compound & symmetry & system & theory & Bader charge of Ga (one atom 2.2 Å from the defect's centre) [e] & Bader charge of In (mean over 3 atoms 2.5 Å from the defect's centre) [e] & Bader charge of O (mean over 5 atoms 3.0 Å from the defect's centre) [e] & Bader charge of O (one atom 3.1 Å from the defect's centre) [e] & Bader charge of O (mean over 5 atoms 3.3 Å from the defect's centre) [e] & Bader charge of O (one atom 4.2 Å from the defect's centre) [e] \\
\hline
monoclinic InGaZnO$_{4}$ & No. 10 & sulfur at the oxygen position (S$_{O}$), Ga and Zn ordered in rows, charge 0, on the O site with 1 Ga at 1.94 Å and 3 In at 2.21 to 2.23 Å & DFT (r2SCAN) & 1.83 & 1.86 & -1.29 & -1.30 & -1.29 & -1.31 \\